Simulation summary

crystal, symmetry, method, result
K3NbS4, Pnma, r2SCAN+rVV10, field gradient Vzz (Nb) -1.50 ×10²¹ V/m²; field gradient's asymmetry (Nb) 0.79; quadrupole coupling size (Nb) 11.6 MHz; highest NQR line (Nb) 1.83 MHz
CuAu4, C2/m, r2SCAN meta-GGA, field gradient Vzz (Cu) -0.55 ×10²¹ V/m²; field gradient's asymmetry (Cu) 0.35; quadrupole coupling size (Cu) 2.93 MHz; highest NQR line (Cu) 1.50 MHz
CoIn6Sn2, P-62m, r2SCAN meta-GGA, field gradient Vzz (Co) 0.67 ×10²¹ V/m²; field gradient's asymmetry (Co) 0.00; quadrupole coupling size (Co) 6.76 MHz; highest NQR line (Co) 1.45 MHz; field gradient Vzz (Sn) 7.64 ×10²¹ V/m²; field gradient's asymmetry (Sn) 0.00
ordered Zr0.5Ti0.5Rh, Cmcm, r2SCAN meta-GGA, field gradient Vzz (Zr) 3.17 ×10²¹ V/m²; field gradient's asymmetry (Zr) 0.59; quadrupole coupling size (Zr) 13.5 MHz; highest NQR line (Zr) 3.82 MHz; field gradient Vzz (Ti) 1.86 ×10²¹ V/m²; field gradient's asymmetry (Ti) 0.13
Fe2(PO4)Cl, C2/c, r2SCAN+U, field gradient Vzz (P) -1.76 ×10²¹ V/m²; field gradient's asymmetry (P) 0.64; field gradient Vzz (Cl) 5.65 ×10²¹ V/m²; field gradient's asymmetry (Cl) 0.46; quadrupole coupling size (Cl) 11.2 MHz; highest NQR line (Cl) 5.77 MHz
Fr3ScS3, C2/m, r2SCAN+rVV10, field gradient Vzz (Sc) 3.51 ×10²¹ V/m²; field gradient's asymmetry (Sc) 0.28; quadrupole coupling size (Sc) 18.7 MHz; highest NQR line (Sc) 3.97 MHz
CsMnCl3·2H2O, Pcca, r2SCAN+U, field gradient Vzz (Cs) -4.06 ×10²¹ V/m²; field gradient's asymmetry (Cs) 0.27; quadrupole coupling size (Cs) 0.337 MHz; highest NQR line (Cs) 0.072 MHz; field gradient Vzz (Mn) 1.64 ×10²¹ V/m²; field gradient's asymmetry (Mn) 0.25
Fr2NaAlAs2, Ibam, r2SCAN+rVV10, field gradient Vzz (Fr) -8.76 ×10²¹ V/m²; field gradient's asymmetry (Fr) 0.52; field gradient Vzz (Na) 1.25 ×10²¹ V/m²; field gradient's asymmetry (Na) 0.50; quadrupole coupling size (Na) 3.14 MHz; highest NQR line (Na) 1.63 MHz
LaRuGa, P4/nmm, r2SCAN meta-GGA, field gradient Vzz (La) -3.54 ×10²¹ V/m²; field gradient's asymmetry (La) 0.00; quadrupole coupling size (La) 17.7 MHz; highest NQR line (La) 3.78 MHz; field gradient Vzz (Ru) 11.4 ×10²¹ V/m²; field gradient's asymmetry (Ru) 0.00
MgZn5Ga2, Immm, r2SCAN meta-GGA, field gradient Vzz (Mg) 0.73 ×10²¹ V/m²; field gradient's asymmetry (Mg) 0.27; quadrupole coupling size (Mg) 3.52 MHz; highest NQR line (Mg) 1.04 MHz; field gradient Vzz (Ga) -3.71 ×10²¹ V/m²; field gradient's asymmetry (Ga) 0.76
Cu2AgAl2, P4/mbm, r2SCAN meta-GGA, field gradient Vzz (Al) 2.72 ×10²¹ V/m²; field gradient's asymmetry (Al) 0.32; quadrupole coupling size (Al) 9.65 MHz; highest NQR line (Al) 2.84 MHz
V6Mo5Fe, Immm, r2SCAN meta-GGA, field gradient Vzz (Fe) -0.32 ×10²¹ V/m²; field gradient's asymmetry (Fe) 0.95
YH2Cl, R-3m, r2SCAN+rVV10, field gradient Vzz (Y) 3.91 ×10²¹ V/m²; field gradient's asymmetry (Y) 0.00; field gradient Vzz (Cl) 0.122 ×10²¹ V/m²; field gradient's asymmetry (Cl) 0.00; quadrupole coupling size (Cl) 0.240 MHz; highest NQR line (Cl) 0.120 MHz
BaAuGa3, Cmcm, r2SCAN meta-GGA, field gradient Vzz (Ba) 3.69 ×10²¹ V/m²; field gradient's asymmetry (Ba) 0.08; quadrupole coupling size (Ba) 21.0 MHz; highest NQR line (Ba) 10.5 MHz
RbGeSbBr6, P312, r2SCAN+rVV10, field gradient Vzz (Br) -19.8 ×10²¹ V/m²; field gradient's asymmetry (Br) 0.71; quadrupole coupling size (Br) 148 MHz; highest NQR line (Br) 79.9 MHz
Rb3W2Cl9, P6_3/mmc, r2SCAN+U+rVV10, field gradient Vzz (W) -1.51 ×10²¹ V/m²; field gradient's asymmetry (W) 0.04
CsEuTe3O8, P-1, r2SCAN meta-GGA, field gradient Vzz (Cs) -8.19 ×10²¹ V/m²; field gradient's asymmetry (Cs) 0.06; quadrupole coupling size (Cs) 0.679 MHz; highest NQR line (Cs) 0.145 MHz
La2Pt4CuP3, P-4m2, r2SCAN meta-GGA, field gradient Vzz (La) -1.58 ×10²¹ V/m²; field gradient's asymmetry (La) 0.50; quadrupole coupling size (La) 7.85 MHz; highest NQR line (La) 1.64 MHz; field gradient Vzz (Cu) 2.62 ×10²¹ V/m²; field gradient's asymmetry (Cu) 0.00
La2Pt2O7, Fd-3m, r2SCAN meta-GGA, field gradient Vzz (La) -16.1 ×10²¹ V/m²; field gradient's asymmetry (La) 0.00; quadrupole coupling size (La) 80.2 MHz; highest NQR line (La) 17.2 MHz
Ba2SnAsP, P2_1/m, r2SCAN+rVV10, field gradient Vzz (Sn) -14.8 ×10²¹ V/m²; field gradient's asymmetry (Sn) 0.40; field gradient Vzz (As) 19.2 ×10²¹ V/m²; field gradient's asymmetry (As) 0.25; quadrupole coupling size (As) 145 MHz; highest NQR line (As) 73.1 MHz
LaCu2Al, P6_3/mmc, r2SCAN meta-GGA, field gradient Vzz (La) -10.3 ×10²¹ V/m²; field gradient's asymmetry (La) 0.00; quadrupole coupling size (La) 51.5 MHz; highest NQR line (La) 11.0 MHz; field gradient Vzz (Cu) 6.70 ×10²¹ V/m²; field gradient's asymmetry (Cu) 0.00
Mg4P6N12Te, I-43m, r2SCAN meta-GGA, field gradient Vzz (N) 5.81 ×10²¹ V/m²; field gradient's asymmetry (N) 0.60; quadrupole coupling size (N) 2.87 MHz; highest NQR line (N) 2.58 MHz; field gradient Vzz (Te) 0.00 ×10²¹ V/m²
Cu2MgSnTe4, I-4, r2SCAN+rVV10, field gradient Vzz (Te) 43.4 ×10²¹ V/m²; field gradient's asymmetry (Te) 0.13
Li2Ca, Fd-3m, r2SCAN meta-GGA, field gradient Vzz (Li) 0.00 ×10²¹ V/m²; field gradient Vzz (Ca) 0.00 ×10²¹ V/m²
VFe5Al4, P4/mmm, r2SCAN meta-GGA, field gradient Vzz (V) 2.38 ×10²¹ V/m²; field gradient's asymmetry (V) 0.00; quadrupole coupling size (V) 2.99 MHz; highest NQR line (V) 0.642 MHz
Sc6CuAl3, P2_1/m, r2SCAN meta-GGA, field gradient Vzz (Cu) -1.88 ×10²¹ V/m²; field gradient's asymmetry (Cu) 0.17; quadrupole coupling size (Cu) 9.98 MHz; highest NQR line (Cu) 5.01 MHz
BaYPd8B2, P6/mmm, r2SCAN meta-GGA, field gradient Vzz (B) -0.71 ×10²¹ V/m²; field gradient's asymmetry (B) 0.00; quadrupole coupling size (B) 0.692 MHz; highest NQR line (B) 0.346 MHz
Ni4As3SeS4, R3, r2SCAN meta-GGA, field gradient Vzz (As) 19.7 ×10²¹ V/m²; field gradient's asymmetry (As) 0.24; quadrupole coupling size (As) 148 MHz; highest NQR line (As) 74.7 MHz; field gradient Vzz (Se) 37.2 ×10²¹ V/m²; field gradient's asymmetry (Se) 0.06
Mg2MnPd4Sb, R-3m, r2SCAN meta-GGA, field gradient Vzz (Mg) 0.07 ×10²¹ V/m²; field gradient's asymmetry (Mg) 0.00; quadrupole coupling size (Mg) 0.336 MHz; highest NQR line (Mg) 0.101 MHz; field gradient Vzz (Mn) 0.23 ×10²¹ V/m²; field gradient's asymmetry (Mn) 0.00
Rb2SnTe2, Cmc21, r2SCAN+rVV10, field gradient Vzz (Sn) -15.9 ×10²¹ V/m²; field gradient's asymmetry (Sn) 0.23
KAmS2, R-3m, r2SCAN+rVV10, field gradient Vzz (K) -1.50 ×10²¹ V/m²; field gradient's asymmetry (K) 0.00; quadrupole coupling size (K) 2.18 MHz; highest NQR line (K) 1.09 MHz; field gradient Vzz (S) 1.11 ×10²¹ V/m²; field gradient's asymmetry (S) 0.00
C10H11BrN3O3Re, P-1, r2SCAN+rVV10, field gradient Vzz (Re) 20.2 ×10²¹ V/m²; field gradient's asymmetry (Re) 0.88; quadrupole coupling size (Re) 946 MHz; highest NQR line (Re) 255 MHz; field gradient Vzz (Br) 26.5 ×10²¹ V/m²; field gradient's asymmetry (Br) 0.30